## tetragonal FeAuI4 (I-4, tetragonal)
r2SCAN+U+rVV10 results
largest on-site spin moment (sphere-integrated): 3.78 μB